Calculated properties

1. tetragonal ZrAl3 (001)/hexagonal InN (10-10): r²SCAN+rVV10 (remark: this method failed a lab check: work of separation) work of interfacial separation 2.46 J m⁻²
2. cubic CoSi2 (110)/tetragonal Si3Ge (112) [diamond structure (110)]: r²SCAN+rVV10 (remark: this method failed a lab check: work of separation) work of interfacial separation 3.01 J m⁻²
3. orthorhombic Y3TaO7 (110)/zircon-type YVO4 (100): r²SCAN+rVV10 work of interfacial separation 1.47 J m⁻², shortest distance across the interface 2.27 angstrom, interface dipole barrier -0.753 eV
4. cubic ZnGa2O4 (100)/orthorhombic SrHfO3 (010): r²SCAN+rVV10 work of interfacial separation 2.07 J m⁻², shortest distance across the interface 1.90 angstrom, interface dipole barrier 1.04 eV
5. I-4 ZnIn2Se4(100) on I-42m Cu2HgGeS4(001): r²SCAN+rVV10 work of interfacial separation 0.331 J m⁻², shortest distance across the interface 2.48 angstrom, interface dipole barrier -0.475 eV
6. cubic AlP (110)/cubic Sc2O3 (110): r²SCAN+rVV10 work of interfacial separation 1.07 J m⁻², shortest distance across the interface 1.76 angstrom, interface dipole barrier 2.15 eV
7. cubic BaZrO3 (110)/orthorhombic MgB7 (010): r²SCAN+rVV10 work of interfacial separation 2.23 J m⁻², shortest distance across the interface 1.46 angstrom, interface dipole barrier -0.903 eV
8. monoclinic LuNbO4 (010)/orthorhombic ZnAs (100): r²SCAN+rVV10 work of interfacial separation 0.618 J m⁻², shortest distance across the interface 2.14 angstrom, interface dipole barrier -0.545 eV
9. cubic BaSe (100)/tetragonal Ga2AsP (100) [zincblende (110)]: r²SCAN+rVV10 work of interfacial separation 0.406 J m⁻², shortest distance across the interface 2.56 angstrom, interface dipole barrier -1.51 eV
10. tetragonal Hf3Si2 (100)/fcc Cu (110), lattice match 3: r²SCAN+rVV10 work of interfacial separation 3.80 J m⁻², shortest distance across the interface 2.35 angstrom, ΔΦ (Hf3Si2 relative to Cu) -1.16 eV
11. C2/m Al2O3(100) on F-43m InAs(110): r²SCAN+rVV10 work of interfacial separation 0.245 J m⁻², shortest distance across the interface 3.05 angstrom, interface dipole barrier 0.0758 eV
12. trigonal Te (10-10)/tetragonal Dy2O2Te (103): r²SCAN+rVV10 work of interfacial separation 0.493 J m⁻², shortest distance across the interface 2.69 angstrom, interface dipole barrier 0.384 eV